DFT results

wurtzite ZnO doped with 8.33% Be on the cation sites, (0001) film, +3% biaxial strain, one Zn₄₄Be₄O₄₈ SQS by r2SCAN+rVV10 => density 5.534 g/cm³, effective polar phonon frequency (perpendicular to c) 396 cm-1, effective polar phonon frequency (along c) 364 cm-1
gas-phase reaction Sn(CH₃O)₃Cl + CH₃OH → Sn(CH₃O)₄ + HCl by r2SCAN-D4//ωB97X-D3(BJ) => reaction enthalpy at 298 K 65.3 kJ/mol